Calculated properties

As for Si in plane 4 (site 4, with 4 Si as neighbours) at a contact of amorphous Ti0.50Si0.50 on Si, sample 14 | a tunnelling model on HSE06+SOC | log10 of the specific contact resistivity in Ω·cm² -9.45
gallium dopant replacing silicon at site 1 of atomic plane 2 (coordinated by 4 Si) at the interface between silicon and amorphous Ti0.50Si0.50, sample 23 | a tunnelling model on r²SCAN (VASP, relaxed, force limit: 0.01) | log10 of the specific contact resistivity in Ω·cm² -9.14
B_Si at the a-Ti0.50(Si,Ge)0.50/Si0.5Ge0.5 contact (sample 13, plane 1, site 1, neighbours: 2 Ge, 2 Si) | a tunnelling model on r²SCAN (VASP, relaxed) | log10 of the specific contact resistivity in Ω·cm² -9.05
antimony dopant replacing silicon at site 1 of atomic plane 4 (coordinated by 4 Si) at the interface between silicon and amorphous Pt0.50Si0.50, sample 1 | a tunnelling model on HSE06+SOC (our DFT code) | log10 of the specific contact resistivity in Ω·cm² -9.38
In substituting for Si in atomic layer 2 of the interface between amorphous Hf0.50Si0.50 and Si (site 1, coordinated by 1 Hf and 4 Si, sample 3) | a tunnelling model on HSE06+SOC | log10 of the specific contact resistivity in Ω·cm² -8.52
Sn substituting for Si in atomic layer 2 of the interface between amorphous Ti0.50Si0.50 and Si (site 4, coordinated by 3 Ti and 3 Si, sample 16) | a tunnelling model on HSE06+SOC | log10 of the specific contact resistivity in Ω·cm² -8.85
substitutional P on Si site 3 (3 Ti, 1 Ge and 2 Si neighbors) in the amorphous Ti0.50(Si,Ge)0.50 contact layer on Si0.5Ge0.5 (sample 17) | a tunnelling model on HSE06+SOC | log10 of the specific contact resistivity in Ω·cm² -8.79
boron dopant replacing silicon at site 1 of atomic plane 3 (coordinated by 4 Si) at the interface between silicon and amorphous Ti0.50Si0.50, sample 21 | a tunnelling model on r²SCAN (our DFT code, unrelaxed) | log10 of the specific contact resistivity in Ω·cm² -9.41
C impurity with 1 titanium and 1 silicon neighbours in a cavity of the amorphous Ti0.50Si0.50 overlayer contacting the Si substrate (site 1 of wide sample 8) | a tunnelling model on r²SCAN (VASP, relaxed) | log10 of the specific contact resistivity in Ω·cm² -9.12
atom of indium inserted among 2 Ti and 8 Si neighbours in a void of the amorphous Ti0.50Si0.50 contact film on Si (sample no. 10, site no. 1) | a tunnelling model on r²SCAN (VASP, relaxed) | log10 of the specific contact resistivity in Ω·cm² -8.49
arsenic dopant replacing silicon at site 2 of atomic plane 4 (coordinated by 4 Si) at the interface between silicon and amorphous Co0.50Si0.50, sample 2 | a tunnelling model on r²SCAN (VASP, unrelaxed) | log10 of the specific contact resistivity in Ω·cm² -9.47
substitutional Sb on Si site 6 (4 Ti, 1 Ge and 1 Si neighbors) in the amorphous Ti0.50(Si,Ge)0.50 contact layer on Si0.5Ge0.5 (sample 12) | a tunnelling model on r²SCAN (VASP, relaxed) | log10 of the specific contact resistivity in Ω·cm² -8.75